First-principles data

MACE-MPA-0 (machine-learned potential) gives MgPdCuGe (space group F-43m) a formation energy of -0.3 eV per atom.